| Formula | Space group | Theory | Result |
|---|---|---|---|
| PaOI | C2/m, no. 12 | r²SCAN+rVV10 | first-neighbor distance r(Pa–O) 2.30 Å; first-neighbor distance r(Pa–I) 3.25 Å |
| C10H12N2O6SZn | C2/c, no. 15 | r²SCAN+rVV10 | number of electrons in occupied 2p states per C atom 2.8; barycentre of the filled part of the C 2p band referenced to the valence band edge E_v -4.72 eV; number of electrons in occupied 2p states per O atom 5.0; barycentre of the filled part of the O 2p band referenced to the valence band edge E_v -3.24 eV; number of electrons in occupied 3p states per S atom 1.2; barycentre of the filled part of the S 3p band referenced to the valence band edge E_v -6.01 eV |
| RbSeS2 | P1 | r²SCAN+rVV10 shifted to the HSE06 gap | static index of refraction (electronic only) 2.47; ion-clamped dielectric constant 6.08; refractive index n (λ = 589 nm) 3.32; long-wavelength birefringence 0.893; birefringence Δn at 589 nm 2.340; photon energy at which the direct absorption coefficient reaches 1 μm⁻¹ 2.02 eV |
| Mg3TiIr2 | Fd-3m, no. 227 | DFT (r2SCAN) | DOS at the Fermi level 0.40 per eV per atom |